PBEsol run on Nb2MoZn (P4/mmm) finished: C33 = 244.0 GPa, C44 = 80.98 GPa, direction-averaged ωp = 4.408 eV, unscreened plasma energy in the basal plane = 4.573 eV, intraband plasma frequency ωp (E ∥ c) = 4.059 eV, ρ0λ averaged over transport directions = 13.97 10⁻¹⁶ Ω m²
rVV10 run on ordered TiS1.5Se0.5 (P-3m1) finished: C33 = 42.77 GPa, C44 = 12.66 GPa, Poisson's ratio νH in the Hill approximation = 0.237
rev-vdW-DF2 run on CsCdTlCl6 (P312) finished: C33 = 12.31 GPa, C44 = 7.09 GPa, Poisson's ratio νH in the Hill approximation = 0.346, longitudinal wave velocity of the polycrystalline aggregate = 2.481 km/s, shear sound speed (polycrystalline) = 1.204 km/s, Debye temperature derived from elastic moduli = 123.3 K
PBEsol run on RbKBaSrI6 (R3) finished: C33 = 13.69 GPa, C44 = 4.74 GPa, maximum zone-centre phonon frequency ω_max of the modelled cell = 119.1 cm-1, enthalpy of mixing ΔH_mix from the R3 end members K2BaSrI6 and Rb2BaSrI6 = 1.255 meV/atom, Poisson's ratio νH in the Hill approximation = 0.378, longitudinal wave velocity of the polycrystalline aggregate = 2.205 km/s
PBEsol run on HfNi2Si2 (I4/mmm) finished: C33 = 297.4 GPa, C44 = 100.4 GPa, Poisson's ratio νH in the Hill approximation = 0.308, longitudinal wave velocity of the polycrystalline aggregate = 5.839 km/s, shear sound speed (polycrystalline) = 3.073 km/s, Debye temperature derived from elastic moduli = 432.6 K
PBEsol run on Hf4AuN2S (P-6m2) finished: C33 = 346.9 GPa, C44 = 119.4 GPa, Poisson's ratio νH in the Hill approximation = 0.281, longitudinal wave velocity of the polycrystalline aggregate = 4.958 km/s, shear sound speed (polycrystalline) = 2.736 km/s, Debye temperature derived from elastic moduli = 370.2 K
PBEsol run on ordered Ta0.5Nb0.5Ru3 (P4/mmm) finished: C33 = 425.4 GPa, C44 = 188.9 GPa, Poisson's ratio νH in the Hill approximation = 0.295, longitudinal wave velocity of the polycrystalline aggregate = 6.196 km/s, shear sound speed (polycrystalline) = 3.342 km/s, Debye temperature derived from elastic moduli = 457.6 K
PBEsol run on Ti2NiSi2 (P4/mbm) finished: C33 = 251.6 GPa, C44 = 137.3 GPa, Poisson's ratio νH in the Hill approximation = 0.238, longitudinal wave velocity of the polycrystalline aggregate = 7.849 km/s, shear sound speed (polycrystalline) = 4.602 km/s, Debye temperature derived from elastic moduli = 637.0 K
PBEsol run on CaNiGa6 (P4/mmm) finished: C33 = 132.9 GPa, C44 = 39.92 GPa, Poisson's ratio νH in the Hill approximation = 0.289, longitudinal wave velocity of the polycrystalline aggregate = 4.556 km/s, shear sound speed (polycrystalline) = 2.483 km/s, Debye temperature derived from elastic moduli = 318.1 K
SG4 run on MoRu3Al2 (P4/mmm) finished: C33 = 356.0 GPa, C44 = 138.6 GPa, Poisson's ratio νH in the Hill approximation = 0.302, longitudinal wave velocity of the polycrystalline aggregate = 6.535 km/s, shear sound speed (polycrystalline) = 3.480 km/s, Debye temperature derived from elastic moduli = 484.9 K
PBEsol run on TiAuAl (P-62m) finished: C33 = 148.2 GPa, C44 = 75.88 GPa, Poisson's ratio νH in the Hill approximation = 0.337, longitudinal wave velocity of the polycrystalline aggregate = 4.779 km/s, shear sound speed (polycrystalline) = 2.368 km/s, Debye temperature derived from elastic moduli = 312.2 K
PBEsol run on K2FCl (R-3m) finished: C33 = 38.11 GPa, C44 = 17.43 GPa, Poisson's ratio νH in the Hill approximation = 0.277, longitudinal wave velocity of the polycrystalline aggregate = 4.214 km/s, shear sound speed (polycrystalline) = 2.342 km/s, Debye temperature derived from elastic moduli = 269.1 K
r2SCAN run on CaRhGa (P4/nmm) finished: C33 = 75.61 GPa, C44 = 29.40 GPa, Poisson's ratio νH in the Hill approximation = 0.242, longitudinal wave velocity of the polycrystalline aggregate = 4.335 km/s, shear sound speed (polycrystalline) = 2.528 km/s, Debye temperature derived from elastic moduli = 302.3 K
PBEsol run on Mg4ScAg (P4/mmm) finished: C33 = 56.47 GPa, C44 = 49.52 GPa, direction-averaged ωp = 4.792 eV, unscreened plasma energy in the basal plane = 5.264 eV, intraband plasma frequency ωp (E ∥ c) = 3.670 eV, ρ0λ averaged over transport directions = 12.45 10⁻¹⁶ Ω m²
PBEsol run on LaIr5Al2 (I4/mmm) finished: C33 = 333.9 GPa, C44 = 117.6 GPa, Poisson's ratio νH in the Hill approximation = 0.281, longitudinal wave velocity of the polycrystalline aggregate = 4.835 km/s, shear sound speed (polycrystalline) = 2.670 km/s, Debye temperature derived from elastic moduli = 356.5 K
LDA run on NaZnCl3 (R-3) finished: C33 = 50.18 GPa, C44 = 12.95 GPa, Poisson's ratio νH in the Hill approximation = 0.357, longitudinal wave velocity of the polycrystalline aggregate = 4.321 km/s, shear sound speed (polycrystalline) = 2.038 km/s, Debye temperature derived from elastic moduli = 248.7 K
PBEsol run on CsTlTiF6 (P312) finished: C33 = 13.86 GPa, C44 = 6.48 GPa, Poisson's ratio νH in the Hill approximation = 0.358, longitudinal wave velocity of the polycrystalline aggregate = 2.382 km/s, shear sound speed (polycrystalline) = 1.121 km/s, Debye temperature derived from elastic moduli = 133.5 K
PBEsol run on Sn3Si5 (R3m) finished: C33 = 139.7 GPa, C44 = 37.11 GPa, Poisson's ratio νH in the Hill approximation = 0.246, empirically estimated Vickers hardness = 6.199 GPa, longitudinal wave velocity of the polycrystalline aggregate = 5.451 km/s, shear sound speed (polycrystalline) = 3.164 km/s
PBEsol run on Zr4Cd (I4/mmm) finished: C33 = 134.8 GPa, C44 = 56.03 GPa, direction-averaged ωp = 3.727 eV, intraband plasma frequency ωp (E ∥ c) = 3.096 eV, ρ0λ averaged over transport directions = 13.82 10⁻¹⁶ Ω m², in-plane ρλ product = 11.63 10⁻¹⁶ Ω m²
PBEsol run on Y2ZrAg3 (P-3m1) finished: C33 = 132.9 GPa, C44 = 17.98 GPa, direction-averaged ωp = 3.903 eV, unscreened plasma energy in the basal plane = 4.009 eV, intraband plasma frequency ωp (E ∥ c) = 3.681 eV, ρ0λ averaged over transport directions = 11.05 10⁻¹⁶ Ω m²
vdW-DF-C09 run on KLaPo2 (P63/mmc) finished: C33 = 40.56 GPa, C44 = 17.16 GPa, Poisson's ratio νH in the Hill approximation = 0.264, longitudinal wave velocity of the polycrystalline aggregate = 2.729 km/s, shear sound speed (polycrystalline) = 1.546 km/s, Debye temperature derived from elastic moduli = 149.8 K
PBEsol run on NaCuC2 (P4/mmm) finished: C33 = 458.7 GPa, C44 = 3.20 GPa, Poisson's ratio νH in the Hill approximation = 0.288
HSE06 run on Y3Ni2Au (P4/mmm) finished: C33 = 152.0 GPa, C44 = 28.27 GPa, Poisson's ratio νH in the Hill approximation = 0.334, longitudinal wave velocity of the polycrystalline aggregate = 4.092 km/s, shear sound speed (polycrystalline) = 2.045 km/s, Debye temperature derived from elastic moduli = 249.2 K
PBEsol run on IrNiCu4 (P4/mmm) finished: C33 = 219.0 GPa, C44 = 119.4 GPa, direction-averaged ωp = 5.707 eV, unscreened plasma energy in the basal plane = 6.404 eV, intraband plasma frequency ωp (E ∥ c) = 3.960 eV, ρ0λ averaged over transport directions = 7.541 10⁻¹⁶ Ω m²